Computed values

We ran r2SCAN on an O atom (bonded to 1 In, 1 Ga and 2 Zn; 3.53 Å from the defect) at interstitial H (charge +1; as a hydroxyl; nearest metals In at 2.4 Å, In at 2.6 Å, Zn at 2.8 Å, Zn at 2.8 Å and Ga at 2.8 Å) in amorphous phase of InGaZnO4 (270 K/ps quench) (remark: such values missed their lab check; a learned potential made the glass) and found that its electric quadrupole coupling constant C_Q of the O-17 nucleus is -2.49 MHz and its EFG asymmetry parameter η is 0.41.